Task: estimate the TASK result for N_O point defect close to the interface of amorphous Al2O3 on amorphous InGaZnO4 (interface 2, depth 5.2 Å into a-Al2O3, 3 aluminum neighbors) (remark: one site in one model; a nearby site is lower; a lower state of another sort isn't counted; includes a wider rearrangement of the stack; not converged with the cell's size; an unsure charge correction; the same calculation in HSE06 missed its lab check).
Answer: (+4/0) charge transition level above the VBM of amorphous InGaZnO4 1.40 eV

Q: What does HSE06 give for N_O point defect close to the interface of amorphous SiO2 on amorphous InGaZnO4 (z = 3.0 Å into amorphous InGaZnO4, with z = 0 at interface 1) (remark: one site in one model; the glass itself may hold the carrier; includes a wider rearrangement of the stack; an unsure charge correction; its depth differs with its charge; this method missed its lab check)?
A: The (+7/+5) charge transition level above the VBM of amorphous InGaZnO4 is 0.46 eV.